Calculated properties

[r2SCAN+rVV10] Rb₃BAs₂ [C2/c]: V_zz(B) = -2.59 ×10²¹ V/m², asymmetry parameter of the electric field gradient at B = 0.01, magnitude of e²qQ/h at the B site = 2.54 MHz, max. NQR freq. (B) = 1.27 MHz, V_zz(As) = -2.68 ×10²¹ V/m², asymmetry parameter of the electric field gradient at As = 0.31
[r2SCAN+rVV10 shifted to the HSE06 gap] PaCs₃Te₈ [I4̄2m]: refractive index in the long-wavelength limit = 2.58, clamped-ion dielectric permittivity ε(∞) = 6.68, refractive index at 589 nm = 2.91, birefringence Δn at long wavelengths = 0.459, optical anisotropy Δn (589 nm) = 0.480, threshold energy for direct absorption of 1 per micrometer = 1.71 eV
[r2SCAN+rVV10] Au4In2Bi3 [C2/m]: real permittivity ε′ at 633 nm = -16, absorptive part ε_2 of the complex permittivity for 633 nm light = 23
[r2SCAN+U] PdNiNaO₄ [Imma]: Ni–O nearest-neighbor distance = 1.92 angstrom, Pd–O nearest-neighbor distance = 2.01 angstrom, Na–O nearest-neighbor distance = 2.15 angstrom
[r2SCAN+rVV10] Sr₃As₂ [Pnma]: average Sr Bader charge = 1.37 e, average As Bader charge = -2.05 e
[r2SCAN meta-GGA] SrI₂O₆ [P1̄]: I 5p orbital occupancy per atom = 2.2, occupied I 5p band center relative to the valence band maximum = -4.81 eV, O 2p orbital occupancy per atom = 5.0, occupied O 2p band center relative to the valence band maximum = -2.05 eV
[r2SCAN+rVV10] BeAsBr [Cmcm]: atomic volume = 21.8 Å^3/atom
[HSE06 hybrid DFT] KFrH₄ [P1]: computed band-gap energy = 3.78 eV
[r2SCAN meta-GGA] MgPt4ZnGa2 [R-3m]: plasma energy ħω_p = 6.89 eV, rms Fermi velocity ⟨v_F²⟩^(1/2) = 8.08 ×10⁵ m/s, electrical resistivity times electron MFP = 8.94 ×10⁻¹⁶ Ω m², lowest Drude plasma frequency = 5.82 eV, Drude plasma energy (maximum over directions) = 7.36 eV, resistivity–mean free path product along the best axis = 8.05 ×10⁻¹⁶ Ω m²
[r2SCAN+U] CuNa₄TeO₆ [C2/c]: average Na Bader charge = 0.87 e, average Cu Bader charge = 1.12 e, average Te Bader charge = 3.32 e, average O Bader charge = -1.32 e
[r2SCAN meta-GGA] CuBaAsF [P4/nmm]: average Ba Bader charge = 1.54 e, average Cu Bader charge = 0.18 e, average As Bader charge = -0.86 e, average F Bader charge = -0.86 e
[r2SCAN meta-GGA] CuCo₃Sc₄ [P4/mmm]: Sc 3d orbital occupancy per atom = 2.0, occupied Sc 3d band center relative to the Fermi level = -1.81 eV, Co 3d orbital occupancy per atom = 7.9, occupied Co 3d band center relative to the Fermi level = -1.81 eV, Cu 3d orbital occupancy per atom = 9.7, occupied Cu 3d band center relative to the Fermi level = -3.43 eV
[r2SCAN+rVV10 shifted to the HSE06 gap] GaRbSbH [P3m1]: ordinary-ray index of refraction at a wavelength of 589 nm = 3.30, real part of the refractive index for E ∥ c at 589 nm = 2.47
[r2SCAN meta-GGA] SnMnAgSe₄ [Imma]: atomic volume = 24.3 Å^3/atom
[r2SCAN meta-GGA] In₃PdRhTi₃ [P6̄]: V_zz(Pd) = 3.19 ×10²¹ V/m², asymmetry parameter of the electric field gradient at Pd = 0.00, magnitude of e²qQ/h at the Pd site = 50.9 MHz, max. NQR freq. (Pd) = 15.3 MHz, V_zz(In) = -8.94 ×10²¹ V/m², asymmetry parameter of the electric field gradient at In = 0.39
[r2SCAN+U] Mg3Cr2O8 [C2221]: mean combined spin moment of each Cr atom and the polarization it induces = 1 μ_B